DFT results

(SCl3)(AsF6) (space group P212121) was studied in r2SCAN+rVV10, where its energy above hull equals 0.0 meV/atom, its cohesive energy equals 3.03 eV/atom and its density equals 2.82 g/cm³. triclinic SrCrP$_2$O$_8$ (space group P$\bar{1}$) was studied in r2SCAN+U, where its magnetic moment equals 0.17 μB per atom.